Computed values

* Sc4Au4Sn3Ge (P-43m): PET-OMat-S (machine-learned potential) Hill-averaged shear modulus G$_{H}$ 40.46 GPa, Young's modulus (Voigt–Reuss–Hill average) 105.5 GPa, highest Γ-point phonon frequency of the simulation cell 225.8 cm^-1, formation energy referenced to the F$\bar{4}$3m phases of ScAuSn and ScAuGe 7.932 meV/atom, Poisson's ratio (Hill) 0.304, speed of sound (longitudinal, polycrystalline) 4.088 km/s
* orthorhombic VPd$_{2}$ (Immm): LDA electronic density of states near the Fermi level (within about 0.2 eV) 0.849 states/eV per atom, mean Fermi speed 3.919 10⁵ m/s